With DFT-PBEsol, we obtain for InBi2O4Br (P4/mmm) an energy of formation of -1.37 eV per atom.
With DFT-PBEsol, we obtain for palladium platinum silver sulfide (PdPtAgS3) (C2/m) a transverse speed of sound in a polycrystal of 1.690 km/s and an elastic Debye temperature of 216.8 K.